{"formula": "PdNi2Al3", "sg": "P4/mmm", "case": "(101) surface, 8.3 Å film", "xc": "MACE-MPA-0 (machine-learned potential)", "surface energy [J/m²]": 1.9}
{"formula": "cubic Ni3Rh(111) slab", "sg": "Pm-3m", "case": "8.2 Å thick", "xc": "rVV10", "surface energy [J/m²]": 2.1}
{"formula": "rhombohedral Ba2CaSr(11-20) slab", "sg": "R3m", "case": "4.2 Å thick", "xc": "SevenNet-l3i5 (machine-learned potential)", "remark": "doubtful: the cells may differ in a second way, such as a distortion that only some of them made, so their differences needn't come from the stated change", "surface energy [J/m²]": 0.2}
{"formula": "tetragonal Ta8Ti(100) slab", "sg": "I4/mmm", "case": "4.9 Å thick", "xc": "r2SCAN+SOC", "remark": "doubtful: it includes the strain energy of another functional's geometry", "surface energy [J/m²]": 2.7}
{"formula": "Ta4MoVC6", "sg": "C2/m", "case": "(100) surface, 9.3 Å film", "xc": "SG4", "remark": "doubtful: it includes the strain energy of another functional's geometry", "surface energy [J/m²]": 3.7}
{"formula": "orthorhombic O4PdPtRb2(010) slab", "sg": "Amm2", "case": "9.7 Å thick", "xc": "DFT (PBEsol)", "surface energy [J/m²]": 0.2}
{"formula": "hexagonal AuBa4Rh2Zn(11-20) slab", "sg": "P-6m2", "case": "4.5 Å thick", "xc": "HSE06 hybrid DFT", "remark": "doubtful: it includes the strain energy of another functional's geometry", "surface energy [J/m²]": 0.4}
{"formula": "orthorhombic Cl4CsCu2Tl(010) slab", "sg": "I222", "case": "11.9 Å thick", "xc": "r2SCAN+SOC", "remark": "doubtful: it includes the strain energy of another functional's geometry", "surface energy [J/m²]": 0.1}
{"formula": "hexagonal TiV2(10-10) slab", "sg": "P6_3/mmc", "case": "8.7 Å thick", "xc": "PET-OMAD-S (machine-learned potential)", "surface energy [J/m²]": 2.1}
{"formula": "trigonal F6Li2Zr(11-20) slab", "sg": "P-31m", "case": "7.5 Å thick", "xc": "HISS", "remark": "doubtful: it includes the strain energy of another functional's geometry", "surface energy [J/m²]": 1.0}
{"formula": "monoclinic As2Ba5(001) slab", "sg": "C2/c", "case": "8.6 Å thick", "xc": "r2SCAN meta-GGA", "surface energy [J/m²]": 0.4}
{"formula": "rhombohedral CuFeO3(0001) slab", "sg": "R-3", "case": "4.5 Å thick", "xc": "PET-OMat-S+D3(BJ) (machine-learned potential)", "remark": "not the ground state", "surface energy [J/m²]": 1.0}
{"formula": "tetragonal CaLa4Y(110) slab", "sg": "P4/mmm", "case": "10.4 Å thick", "xc": "HSEsol", "remark": "doubtful: it includes the strain energy of another functional's geometry", "surface energy [J/m²]": 0.8}
{"formula": "orthorhombic PdY3(100) slab", "sg": "Pnma", "case": "7.0 Å thick", "xc": "DFT (PBEsol)", "surface energy [J/m²]": 1.3}
{"formula": "tetragonal CN4Sc5(001) slab", "sg": "I4/m", "case": "9.0 Å thick", "xc": "TM", "remark": "doubtful: it includes the strain energy of another functional's geometry", "surface energy [J/m²]": 1.5}
{"formula": "tetragonal Ag3CuLa4(110) slab", "sg": "P4/mmm", "case": "5.2 Å thick", "xc": "r2SCAN meta-GGA", "surface energy [J/m²]": 0.8}